Calculated properties

trigonal CsHgBiF$_6$ in P3 by r2SCAN (remark: without LO-TO splitting) → top optical phonon 401 cm⁻¹